Calculated properties

Q: What does HSE06 + spin-orbit coupling give for In0.25Ga0.75As0.5Sb0.5/In0.0625Al0.9375As0.3125Sb0.6875 on AlAs0.375Sb0.625(110)?
A: The conduction-band edge of In<sub>0.0625</sub>Al<sub>0.9375</sub>As<sub>0.3125</sub>Sb<sub>0.6875</sub> above that of In<sub>0.25</sub>Ga<sub>0.75</sub>As<sub>0.5</sub>Sb<sub>0.5</sub> is 0.672 eV, the valence-band edge of In<sub>0.25</sub>Ga<sub>0.75</sub>As<sub>0.5</sub>Sb<sub>0.5</sub> above that of In<sub>0.0625</sub>Al<sub>0.9375</sub>As<sub>0.3125</sub>Sb<sub>0.6875</sub> is 0.232 eV, the calculated band gap E<sub>g</sub> of In<sub>0.25</sub>Ga<sub>0.75</sub>As<sub>0.5</sub>Sb<sub>0.5</sub> is 0.492 eV and the calculated band gap E<sub>g</sub> of In<sub>0.0625</sub>Al<sub>0.9375</sub>As<sub>0.3125</sub>Sb<sub>0.6875</sub> is 1.396 eV.

Q: What does HSE06 + spin-orbit coupling give for the interface of Mg<sub>0.0625</sub>Cd<sub>0.9375</sub>Te with Mg<sub>0.75</sub>Cd<sub>0.25</sub>Te, coherently strained to (001)-oriented CdTe?
A: The conduction-band edge of Mg0.75Cd0.25Te above that of Mg0.0625Cd0.9375Te is 0.630 eV, the valence-band edge of Mg0.0625Cd0.9375Te above that of Mg0.75Cd0.25Te is 0.439 eV, the calculated band gap E<sub>g</sub> of Mg0.0625Cd0.9375Te is 1.359 eV and the calculated band gap E<sub>g</sub> of Mg0.75Cd0.25Te is 2.429 eV.

Q: What does HSE06 + spin-orbit coupling give for the interface of Al<sub>0.5</sub>In<sub>0.5</sub>As with AlSb<sub>0.6875</sub>As<sub>0.3125</sub>, coherently strained to (001)-oriented InP?
A: The conduction-band edge of AlSb0.6875As0.3125 above that of Al0.5In0.5As is 0.389 eV, the valence-band edge of Al0.5In0.5As above that of AlSb0.6875As0.3125 is -0.495 eV, the calculated band gap E<sub>g</sub> of Al0.5In0.5As is 1.429 eV and the calculated band gap E<sub>g</sub> of AlSb0.6875As0.3125 is 1.324 eV.

Task: estimate the a dielectric-dependent hybrid + spin-orbit coupling result for β-In0.5Ga1.5O3/β-In0.25Ga1.75O3 on β-In0.5Ga1.5O3(001).
Answer: conduction-band edge of β-In<sub>0.25</sub>Ga<sub>1.75</sub>O<sub>3</sub> above that of β-In<sub>0.5</sub>Ga<sub>1.5</sub>O<sub>3</sub> 0.068 eV, calculated band gap E<sub>g</sub> of β-In<sub>0.5</sub>Ga<sub>1.5</sub>O<sub>3</sub> 4.404 eV and calculated band gap E<sub>g</sub> of β-In<sub>0.25</sub>Ga<sub>1.75</sub>O<sub>3</sub> 4.500 eV

Q: What does a dielectric-dependent hybrid + spin-orbit coupling give for the interface of strontium hafnate with potassium niobate, coherently strained to (001)-oriented SrHfO<sub>3</sub> (remark: this method failed a lab check: barrier for electrons)?
A: The conduction-band edge of KNbO<sub>3</sub> above that of SrHfO<sub>3</sub> is -2.992 eV.

Task: estimate the HSE06 + spin-orbit coupling result for the interface of gallium arsenide with Al<sub>0.75</sub>In<sub>0.25</sub>As, coherently strained to (001)-oriented GaAs.
Answer: conduction-band edge of Al0.75In0.25As above that of GaAs 0.174 eV, valence-band edge of GaAs above that of Al0.75In0.25As 0.312 eV, calculated band gap E<sub>g</sub> of GaAs 1.304 eV and calculated band gap E<sub>g</sub> of Al0.75In0.25As 1.791 eV

Task: estimate the a dielectric-dependent hybrid + spin-orbit coupling result for β-Al1.5In0.25Ga0.25O3/β-Al0.5In0.25Ga1.25O3 on β-Al1.25In0.25Ga0.5O3(−201).
Answer: conduction-band edge of β-Al<sub>0.5</sub>In<sub>0.25</sub>Ga<sub>1.25</sub>O<sub>3</sub> above that of β-Al<sub>1.5</sub>In<sub>0.25</sub>Ga<sub>0.25</sub>O<sub>3</sub> -0.747 eV, calculated band gap E<sub>g</sub> of β-Al<sub>1.5</sub>In<sub>0.25</sub>Ga<sub>0.25</sub>O<sub>3</sub> 6.329 eV and calculated band gap E<sub>g</sub> of β-Al<sub>0.5</sub>In<sub>0.25</sub>Ga<sub>1.25</sub>O<sub>3</sub> 5.242 eV

Q: What does HSE06 + spin-orbit coupling give for the interface of Ga<sub>0.75</sub>In<sub>0.25</sub>P with Al<sub>0.875</sub>In<sub>0.125</sub>P, coherently strained to (110)-oriented GaAs?
A: The conduction-band edge of Al0.875In0.125P above that of Ga0.75In0.25P is -0.233 eV, the valence-band edge of Ga0.75In0.25P above that of Al0.875In0.125P is 0.424 eV, the calculated band gap E<sub>g</sub> of Ga0.75In0.25P is 1.899 eV and the calculated band gap E<sub>g</sub> of Al0.875In0.125P is 2.090 eV.